Computed values

When Tl2TiBr6 (space group P4/mnc) is calculated with r2SCAN+rVV10, the net spin moment is 0.00 Bohr magnetons per atom.